{"compound": "CaCdOS", "space_group": "P63mc", "method": "SG4", "elastic Debye temperature θ_D [K]": 320.9}
{"compound": "hexagonal WC", "space_group": "P-6m2", "system": "+0.8% uniaxial strain along [0001]", "method": "DFT (r2SCAN)", "remark": "without LO-TO splitting", "highest Γ-point phonon frequency [1/cm]": 611}
{"compound": "Hf4CN3", "space_group": "Amm2", "method": "DFT-PBEsol", "remark": "without LO-TO splitting", "highest Γ-point phonon frequency [1/cm]": 635}
{"compound": "B7N5P2", "space_group": "I-4m2", "method": "PET-OMat-S+D3(BJ) (machine-learned potential)", "elastic constant C44 [GPa]": 277.6, "ν_VRH": 0.179, "estimated Vickers hardness (empirical correlation) [GPa]": 33.70, "longitudinal wave velocity of the polycrystalline aggregate [km s⁻¹]": 12.97, "aggregate shear-wave velocity V_S [km s⁻¹]": 8.110, "elastic Debye temperature θ_D [K]": 1374}
{"compound": "TaNbWMo3", "space_group": "Pm", "system": "on the lattice of TaNbWRu3", "method": "BLYP", "density of states N(E) averaged over approximately E_F ± 0.2 eV [states/eV per atom]": 0.542}
{"compound": "CrFe2Pd2", "space_group": "Fmmm", "method": "DFT (r2SCAN)", "remark": "doubtful: the cell and its end members may not have kept one structure", "mixing energy relative to Cr3Pd2 and Fe3Pd2 in the I4/mmm structure [meV atom⁻¹]": 44.42}
{"compound": "SrAg2Se2", "space_group": "I4/mmm", "method": "DFT (LDA)", "volume [Å3/atom]": 21.7}
{"compound": "Pb2Hg2Zn3Te7", "space_group": "R3m", "method": "SOGGA", "ΔE_f [eV atom⁻¹]": -0.16}
{"compound": "TaAgAl", "space_group": "P4/nmm", "method": "DFT-PBEsol", "ΔE_f [eV atom⁻¹]": -0.08}
{"compound": "FrMnBr3", "space_group": "P63/mmc", "method": "DFT-PBEsol", "remark": "not the ground state", "elastic Debye temperature θ_D [K]": 118.8}
{"compound": "In2AlBP4", "space_group": "Amm2", "method": "PET-OMAD-S (machine-learned potential)", "volume [Å3/atom]": 20.2}
{"compound": "SnHfSiGeO7", "space_group": "P1", "method": "HSE06+BSE", "exciton binding energy (lowest direct state) [eV]": 0.555, "optical gap (lowest bright exciton) [eV]": 3.598, "refractive index at 589 nm including excitonic effects": 2.119}
{"compound": "PtAu", "space_group": "P63/mmc", "method": "DFT (r2SCAN)", "cell length a [angstrom]": 2.810, "unit-cell edge length c [angstrom]": 9.559, "density ρ [g/cc]": 19.92, "average nearest-neighbor distance ⟨d_NN⟩ [angstrom]": 2.810}
{"compound": "Ga5AlN4P2", "space_group": "P3m1", "method": "BEEF-vdW", "volume [Å3/atom]": 14.5}
{"compound": "Bi2SSe2", "space_group": "R-3m", "method": "r²SCAN+D3(BJ)", "ΔE_f [eV atom⁻¹]": -0.47}
{"compound": "IrN2", "space_group": "P21/c", "system": "+1.2% biaxial strain in the (010) plane", "method": "DFT (r2SCAN)", "remark": "without LO-TO splitting", "highest Γ-point phonon frequency [1/cm]": 845}